## NH₂/NH-terminated amorphous Si₃N₄ (4.3 NH₂/nm², 4.3 NH/nm²), bis(cyclopentadienyl)dimethylhafnium adsorbed on a full inhibitor layer of acetic acid (bound by AcOH + NH2* → C2H3O2* + NH3; 4.3 per nm²), 1.16 nm² supercell
r²SCAN+rVV10 results
remark: one patch of a glass that a learned potential made; the slab has a lower form
nearest-neighbor distance from the molecule's H to inhibitor O: 2.37 Å
height of the precursor Hf atom above the topmost heavy atom of the undisturbed layer: 2.0 Å
net Bader charge of the adsorbed molecule: 0.01 e

## non-crystalline SiO₂ with 4.1 surface OH groups per square nanometer, tricarbonyl(trimethylenemethane)ruthenium adsorbed on a full inhibitor layer of butylphosphonic acid (bound by BuPO3H2 + OH* → PC4H10O3* + H2O; 3.4 per nm²), 1.45 nm² supercell
r²SCAN+rVV10 results
remark: one patch of a glass that a learned potential made; the slab has a lower form
nearest-neighbor distance from the molecule's H to inhibitor O: 2.42 Å
height of the precursor Ru atom above the topmost heavy atom of the undisturbed layer: -0.8 Å
net Bader charge of the adsorbed molecule: -0.01 e